Simulation summary

NaSbBr2F4 (space group P42/m)
functional: r²SCAN
in-plane (ab) hole effective mass: 2.7 m₀

CaTe3O8 (space group C2/c)
functional: r²SCAN
effective hole mass along a direction 12° from the a axis: 0.60 m₀
hole effective mass along [010]: 2.2 m₀
hole effective mass at 12 degrees from the direction perpendicular to the ab plane: 3.4 m₀

C18H38FeN14Ni (space group P-1)
functional: r²SCAN+rVV10
hole effective mass m_h* at 20° from [010]: 6.2 m₀
hole mass 11° off [110]: 21 m₀

Tl3Y2ScS6 (space group C2/m)
functional: r²SCAN+rVV10
out-of-plane hole effective mass (⊥ ab): 0.19 m₀
hole effective mass along the a axis: 0.63 m₀
hole effective mass along [010]: 0.64 m₀

RbHoSnBr6 (space group P312)
functional: r²SCAN+rVV10
in-plane (ab) hole effective mass: 5.0 m₀
hole effective mass along the c axis: 5.3 m₀

LuAg(CO3)2 (space group C2/c)
functional: r²SCAN
hole effective mass at 9 degrees from the direction perpendicular to the ab plane: 8.1 m₀
effective hole mass along a direction 9° from the a axis: 16 m₀
hole effective mass along [010]: 21 m₀

MnSn2Se3 (space group Pnma)
functional: r²SCAN+rVV10
hole effective mass along [010]: 0.17 m₀
hole effective mass along the a axis: 0.18 m₀
hole effective mass along the c axis: 3.3 m₀

Ag8Te3Se (space group P1)
functional: r²SCAN
effective hole mass at 17 degrees from the direction perpendicular to the a–c plane: 0.46 m₀
hole effective mass at 19° from the normal to the bc plane: 0.70 m₀
effective mass of holes at 12° to the c-axis: 1.7 m₀

CsPuO2(CO3) (space group P63/mmc)
functional: r²SCAN
in-plane (ab) hole effective mass: 29 m₀

C5H4CuN2O4 (space group P21/c)
functional: r²SCAN+rVV10
hole effective mass along [010]: 1.8 m₀
hole effective mass along the c axis: 2.0 m₀

CuCoP2O7 (space group P1)
functional: r²SCAN+U
hole mass 9° off [110]: 3.9 m₀
hole mass 20° off [1−10]: 10 m₀
hole effective mass at 10 degrees from the direction perpendicular to the ab plane: 19 m₀

MgB4O7 (space group Cmcm)
functional: r²SCAN
hole effective mass along [010]: 1.1 m₀
hole effective mass along the c axis: 2.4 m₀
hole effective mass along the a axis: 2.9 m₀

C16H6CoN10 (space group P21/c)
functional: r²SCAN+rVV10
hole effective mass along [010]: 1.4 m₀
hole effective mass along the c axis: 1.9 m₀

Cs2RbKV2O7 (space group C2/m)
functional: r²SCAN
effective hole mass along a direction 4° from the a axis: 6.9 m₀
hole effective mass along [010]: 13 m₀

La2MgFeO6 (space group C2/m)
functional: r²SCAN+U
hole mass 20° off [101]: 3.7 m₀
hole effective mass along [010]: 8.9 m₀
hole mass 15° off [10−1]: 11 m₀

UGeI6 (space group C2/m)
functional: r²SCAN+rVV10
effective hole mass along a direction 4° from the a axis: 2.1 m₀
hole effective mass at 4 degrees from the direction perpendicular to the ab plane: 6.4 m₀
hole effective mass along [010]: 8.8 m₀

C11H19NO4 (space group P1)
functional: r²SCAN+rVV10
hole effective mass m_h* at 9° from [010]: 7.3 m₀
hole effective mass at 5 degrees from the direction perpendicular to the ab plane: 22 m₀
effective hole mass along a direction 14° from the a axis: 42 m₀

Er(ClO4)3 (space group P63/m)
functional: r²SCAN
in-plane (ab) hole effective mass: 31 m₀
hole effective mass along the c axis: 3.3 m₀

C10H6Cu2N4 (space group C2/c)
functional: r²SCAN+rVV10
hole effective mass along the c axis: 1.5 m₀
hole effective mass along [010]: 18 m₀
m_h* (⊥ bc plane): 36 m₀

CsPbVI6 (space group P1)
functional: r²SCAN+U+rVV10
hole mass 23° off [01−1]: 1.9 m₀
hole mass 15° off [1−1−1]: 2.9 m₀
hole mass 3° off [110]: 4.4 m₀

Mg2PuOsO8 (space group Cmmm)
functional: r²SCAN
hole effective mass along the c axis: 1.3 m₀
hole effective mass along [010]: 7.9 m₀
hole effective mass along the a axis: 8.5 m₀

Rb2HgTeS (space group P21/m)
functional: r²SCAN+rVV10
hole effective mass along [010]: 0.20 m₀
effective mass of holes at 2° to the c-axis: 3.0 m₀
hole effective mass at 2° from the normal to the bc plane: 6.9 m₀

BaSr3Ge2 (space group Pmc21)
functional: r²SCAN
hole effective mass along the a axis: 0.13 m₀
hole effective mass along the c axis: 1.2 m₀
hole effective mass along [010]: 1.9 m₀

Nd2AlVO6 (space group P21/c)
functional: r²SCAN+U
effective hole mass along a direction 3° from the a axis: 10 m₀
hole effective mass along [010]: 14 m₀
hole effective mass at 3 degrees from the direction perpendicular to the ab plane: 22 m₀